Simulation summary

compound  theory  remark  BDE(0 K) [eV]
gas-phase dissociation BMe2(NEtMe) → BMe2 + NEtMe  B2GP-PLYP-D3(BJ)//ωB97X-D3(BJ)  not checked against measurements  5.20
the gas-phase dissociation ScI → Sc + I  ωB97M-V//ωB97X-D3(BJ)  not checked against measurements; includes a large, rough spin-orbit shift; a ground state's spin is unsure  2.88
removal of one chlorine atom from an isolated SiCl2(AsH3) molecule to leave SiCl(AsH3)  CCSD(T)//ωB97X-D3(BJ)  not checked against measurements  4.17
gas-phase dissociation Ta(NEt)Cl3 → Ta(NEt)Cl2 + Cl  B2GP-PLYP-D3(BJ)//ωB97X-D3(BJ)  not checked against measurements  4.99
loss of N2 from Co(CO)(NO)(N2) to give Co(CO)(NO) in the gas phase  PBE0-D3(BJ)//ωB97X-D3(BJ)  not checked against measurements  0.65
gas-phase dissociation Zr(NH2)(NMe2)2 → Zr(NMe2)2 + NH2  PBE0-D3(BJ)//ωB97X-D3(BJ)  not checked against measurements; a ground state's spin is unsure  4.38
the gas-phase dissociation HfCpBr3 → HfCpBr2 + Br  PBE0-D3(BJ)//ωB97X-D3(BJ)  not checked against measurements  4.32
removal of one chlorine atom from an isolated NbCl5 molecule to leave NbCl4  PBE0-D3(BJ)//ωB97X-D3(BJ)  not checked against measurements  2.89